gaseous Hf(SiMe3)Cl3, name: trichloro(trimethylsilyl)hafnium / ωB97M-V//ωB97X-D3(BJ) / E(cation, optimized) − E(cation, neutral geometry) -0.67 eV / ΔE for anion relaxation from the neutral equilibrium structure -0.44 eV
two-atom system of uncharged Cr and Pd in free space, lowest state found, referenced to the free atoms / scalar-relativistic Hartree-Fock (remark: not checked against measurements) / interatomic potential at 0.25 Å 11237.3 eV / interatomic potential at 0.3 Å 7276.3 eV / interatomic potential at 0.35 Å 4885.6 eV / interatomic potential at 0.4 Å 3409.7 eV / interatomic potential at 0.45 Å 2446.4 eV / interatomic potential at 0.5 Å 1803.3 eV
Σ17 (223)[1-10] symmetric tilt grain boundary in fluorite NiSi2 / PBEsol + Landauer transport (remark: the same calculation in r2SCAN missed its lab check on pure metals' clean boundaries; a lower structure may exist; may depend on the cell's size) / AR 3.09 fΩ m² / average electron reflection coefficient 65.2 % / Landauer conductance divided by cross-sectional area 0.2113 ×10¹⁵ S/m²
cubic BAs in F4̄3m, #216, P-for-B substitution, q = +1, S = 1/2, no scattering by free electrons or holes / r2SCAN + T-matrix and Boltzmann transport (remark: this method missed its lab check on dopants that give free carriers; leaves out scattering by the defect's spin or reorientation; rough, as its electronic state depends on the k-points) / k_L (300 K, defect conc. 1e17 cm⁻³) 1420 W/(m·K) / phonon thermal conductivity at room temperature and a defect density of 1 × 10¹⁸ cm⁻³ 1180 W/(m·K) / phonon thermal conductivity at room temperature and a defect density of 1 × 10¹⁹ cm⁻³ 508 W/(m·K) / κ_latt(300 K) at a defect concentration of 1×10²⁰ cm⁻³ 119 W/(m·K)
(101) surface of α-cristobalite SiO₂ with 4.9 NH₂ groups per nm², band of the rock of CH3 bonded to Si (mixed with the antisymmetric Si-C stretch of CH3 bonded to Si; the 3rd highest in wavenumber of 3 such; 2 modes per cell) at the reacting site after the step N-H* + SiMe3(NMe2) → N-SiMe3* + HNMe2, simulation cell of 1.6 nm² / r2SCAN+rVV10 (remark: not checked against measurements; one of several forms of this termination; the product may have lower forms) / IR intensity per cell from the dynamic dipole normal to the surface 3.1 km/mol
gas-phase reaction e + SiH₂(CF₃) → SiH(CF₃) + H⁺ + 2e / CCSD(T)//ωB97X-D3(BJ) (remark: not checked against measurements) / 0 K thermochemical limit for the reaction 16.41 eV
an isolated pair of neutral Co and Lu atoms, lowest electronic state found, spin-unrestricted / scalar-relativistic LDA (remark: unlike r2SCAN's) / net number of unpaired spins at a separation of 0.3 Å 2 / net number of unpaired spins at a separation of 2 Å 0.00
Cu(111) (clean surface), reaction RuO4 → RuO3* + O* at a full inhibitor layer of 3-hexyne (bound by hexyne → C6H9* + ½ H2; 2.7 per nm²), less one molecule per cell,, supercell area of 1.48 nm² / r2SCAN+rVV10 / r‡(Ru–O) for the reacting atoms 2.55 angstrom / r‡(Ru–Cu) for the reacting atoms 2.59 angstrom / r‡(O–Cu) for the reacting atoms 1.88 angstrom
p(2×2)-O/Ir(111) (0.25 ML, fcc hollow), O atom (in C10H10Co2O4; bonded to C; O-C 1.18 Å; one of 2 alike) of reacted dicobalt hexacarbonyl tert-butylacetylene (split into C10H10Co2O4 (on Ir), CO (on Ir and O) and CO2 (with O from the slab, with no bond to the surface)), adsorbed at an areal density of 0.98/nm² / r2SCAN+rVV10 (remark: other products may be lower) / z − z(top heavy atom of the adsorbate-free surface) 1.6 angstrom
gas-phase reaction AlF(OH)2 → AlF(OH) + OH / PBE0-D3(BJ) / Al-O bond length to the leaving ligand in the reactant 1.682 angstrom / overall Wiberg-Mayer bond order between the leaving ligand and the rest of the complex 0.81 / relaxed force constant of the dissociating bond 424 N/m / net charge on the dissociating ligand in the undissociated reactant from Bader analysis -0.84 e / electronic bond dissociation energy without fragment relaxation 523 kJ/mol
AbC/AcB structure of antiparallel (AP) bilayer HfSe₂, out-of-plane pressure of 1 GPa, stacking labeled bottom to top, anions in uppercase / HSE06 on r2SCAN+rVV10 geometries (remark: not checked against measurements) / electrostatic potential offset Δφ of the upper layer relative to the lower (averaged over atomic positions) 50.0 mV
beta-Ga2O3 in C2/m, N on O's site next to a vacancy of Ga, charge -1, spin 1/2, on the Ga site with 4 O at a mean 1.84 Å and the O site with 3 Ga at a mean 1.87 Å, about C1 symmetry, nucleus: Ga with 3 O at 1.83 to 1.88 Å and 1 N at 1.93 Å, 1.93 Å from the atom with the most spin / HSE (remark: this charge is never the stable one; the isotropic part lacks core polarization) / ⁶⁹Ga isotropic hyperfine coupling -109 MHz / anisotropic part (A∥ − a_iso)/2 of the ⁶⁹Ga hyperfine interaction 5.98 MHz
Hf₀.₅Zr₀.₅O₂ with the monoclinic P21/c structure, Fe acceptors on 18.8% of the cation sublattice, O-site vacancies (4.69%) providing charge compensation, fully relaxed, single Hf₁₃Zr₁₃Fe₆O₆₁ SQS / HSE06 on r2SCAN+rVV10 geometries (remark: not checked against measurements; an electronic state is unsure) / relative energy (polar Pca2_1 phase = 0) -85.8 meV per formula unit
InGaZnO₄ (amorphous, quench rate = 270 K/ps), O atom (bonded to 1 In, 1 Ga and 1 Zn; 2.83 Å from the defect) at an O vacancy (charge +2; the missing O was bonded to 2 In and 1 Zn; nearest metals Zn at 2.0 Å, In at 2.5 Å, In at 2.6 Å, Zn at 2.8 Å and Zn at 3.0 Å) / r²SCAN (remark: not checked against measurements; a learned potential made the glass; includes a lasting rearrangement of the glass; without the cell's charged background, about 0.2 eV higher per unit of positive charge; with the core hole its sign may differ) / initial-state ΔBE(O 1s) vs. the O mean in the defect-free film -0.16 eV / O 1s binding energy shift in the initial-state approximation, relative to the same atom without the defect 0.15 eV
product-side complex along the gas-phase abstraction path from RuCl₄ + SiCl₃ to RuCl₃ + SiCl₄, multiplicity = 2 / ωB97X-D3(BJ) (remark: a ground state's spin is unsure) / ΔS(298 K, 1 bar) relative to separated reactants -164.1 J/(mol K)
the aqueous conversion of [Cu(HO2)2(H2O)3] (square pyramidal, doublet, ligand bound by 2 O, protonated at O ×2) to [Cu(HO2)2(H2O)2] (square planar, doublet, ligand bound by 2 O, protonated at O ×2), balanced by liquid water; ligand, in any protonation state: peroxide / PBE0-D3(BJ)/SMD//B3LYP-D4 with no outer waters (remark: not checked against measurements) / standard-state Gibbs free energy change (25 °C) -2.6 kJ/mol
surface reaction Al(C₂H₅)₃* + RuCl₂(CO)₃* ⟶ Al(C₂H₅)₃Cl* + RuCl(CO)₃* on the Al-terminated RuAl(100) slab / RPBE//rev-vdW-DF2 (remark: this method puts whole depositions too far uphill; a pose with a barely broken bond is lower) / reaction energy relative to isolated adsorbed species, without coadsorbate interactions -0.47 eV
the gas-phase dissociative electron attachment e⁻ + AlCl2(NCO) → AlCl2 + NCO⁻ / PBE0-D3(BJ)//ωB97X-D3(BJ) (remark: not checked against measurements) / 0 K thermochemical limit for the reaction 1.61 eV
isolated nickel adatom at a B step on Ni(111) / transition-state theory on r2SCAN+rVV10 with RPBE's prefactor (remark: this method missed its lab check on barriers) / per-path rate constant for adatom hopping on the terrace at 25 °C 8.7e+10 s⁻¹
β-Si₃N₄ in P6₃/m, #176, Pt interstitial, charge +1, spin 1/2, about Ci symmetry, nucleus: Pt with 6 N at 2.40 to 2.67 Å, part of the defect and with the most spin / DD-PBE0 on HSE06 geometries (remark: transition-metal guests' couplings missed their lab check; much of the isotropic part may be the PAW potential's error; the orbital term is left out, and may be large) / isotropic hyperfine interaction a_iso with platinum-195 -2393 MHz
TiN(001)/a-HfO₂/TiN(001) stack with 5.2 extra O atoms per nm², Hf atom (bonded to 6 O at 2.00 to 2.31 Å and 1 F at 2.08 Å; bonded to the added F; 3.2 Å into the amorphous HfO2 from the electrode's outer plane) at interstitial F (2.5 Å into the amorphous HfO2 from the electrode's outer plane) in a stack / LAK ΔSCF on r2SCAN geometries (remark: atoms' shifts narrowly missed their lab check; one small model of the interface; the stack has a lower, rebuilt form; includes a wider rearrangement of the stack; atoms move off their sites; the oxide's binding energies are probably too high) / ΔE_B(Hf 4f) relative to HfF₄ vapor (solid referred to the Fermi level, vapor to the vacuum level) -8.74 eV
O vacancy near the amorphous HfO₂/amorphous Al₂O₃ interface, 1.9 Å into the amorphous HfO2 from interface 1, total charge +2, reaction: H in the O vacancy + H on a nearby anion → the vacancy + H2 / r²SCAN (remark: one path at one site in one model; not checked against measurements) / reverse barrier 2.42 eV
V₃Ga₂N in P4₁32, #213, r²SCAN geometry / GGA-PBEsol (remark: a lower, magnetic state may exist) / Sharvin conductance per unit area through the (001) plane 0.195 ×10¹⁵ S/m² / Sharvin conductance per unit area through the (110) plane 0.199 ×10¹⁵ S/m² / Sharvin conductance per unit area through the (111) plane 0.201 ×10¹⁵ S/m²
pristine m-HfO₂(1̄11) after substitution of S for 10.7 O/nm², cell area 1.31 nm² / r2SCAN+rVV10 (remark: a rebuilt layer, which a real surface needn't reach) / VBM of the upper half of the slab vs. vacuum -6.78 eV / conduction band edge of the slab's upper half on the absolute (vacuum) scale -4.51 eV
amorphous oxide with a metal composition of In:Ga:Zn = 4:2:3, O atom (bonded to 3 In and 1 Zn; 3.80 Å from the defect) at interstitial H (charge -1; as a hydroxyl; nearest metals Zn at 2.5 Å, In at 2.5 Å, In at 2.5 Å, In at 2.7 Å and Zn at 2.9 Å) / HSE06 on r2SCAN geometries (remark: such values missed their lab check; a learned potential made the glass; it may ionize in a larger cell; metals trap two of the electrons, and in HSE06 such forms are almost never as stable as charge +1) / ¹⁷O NMR quadrupolar coupling parameter C_Q 2.91 MHz
gas-phase dissociative ionization e⁻ + IrCp(C2H4)(CO) → IrCp(CO) + C2H4⁺ + 2 e⁻ / PBE0-D3(BJ)//ωB97X-D3(BJ) (remark: not checked against measurements; a ground state's spin is unsure) / 0 K thermochemical limit for the reaction 12.92 eV
Sn at the coincidence-site interface formed by Cu(111) and 3C-SiC(1̄1̄1̄) with C termination, 0.72 nm² of interface per solute atom, surface cell ratio 13:9, relative rotation 13.9°, residual SiC strain -1.4% / -1.4% / r²SCAN (remark: this method missed its lab check; an idealized interface, with no sites tried inside the SiC; includes a transfer of charge that parted faces wouldn't have) / Rice-Wang change in work of separation per solute atom, solute on the SiC fracture surface (negative if embrittling) -1.93 eV / solute-induced change in the work of separation per unit area, with the solute left on the SiC fracture surface -0.43 J m-2
gas-phase ion-pair formation e⁻ + Si(OMe)3(OPh) → Si(OMe)3⁺ + OPh⁻ + e⁻ / PBE0-D3(BJ)//ωB97X-D3(BJ) (remark: not checked against measurements) / 0 K thermochemical limit for the reaction 8.35 eV
unimolecular gas-phase decomposition of CuCl(NH₃) to CuCl + NH₃ / PBE0-D3(BJ)//ωB97X-D3(BJ) (remark: not checked against measurements) / D_0 1.78 eV
reactant complex (RC) for the abstraction ZnCl₂(g) + SiCl₃(g) → ZnCl(g) + SiCl₄(g), multiplicity = 2 / PBE0-D3(BJ)//ωB97X-D3(BJ) (remark: not checked against measurements) / 298 K enthalpy referenced to the isolated reactants -21.6 kJ/mol
F at the Σ3 (112)[1-10] symmetric tilt grain boundary in fcc Rh, substituting for Rh, 2.83 solute atoms per nm² / LAK + Landauer transport (remark: the same calculation in r2SCAN missed its lab check on pure metals' clean boundaries; may not be converged) / additional specific resistance due to the solute 0.123 fΩ m² / AR 0.470 fΩ m² / average electron reflection coefficient 52.3 % / Landauer conductance divided by cross-sectional area 1.112 ×10¹⁵ S/m²
gaseous Mo(C2H4), name: (ethylene)molybdenum / ωB97M-V//ωB97X-D3(BJ) (remark: a ground state's spin is unsure; spin-contaminated) / Mo(5s) character of the attached electron's orbital at the anion's equilibrium geometry 77 % / contribution from outside the free atoms' occupied shells to the extra electron's orbital in the optimised anion 18 % / rms radius of the anion orbital holding the extra electron after geometry relaxation 3.0 angstrom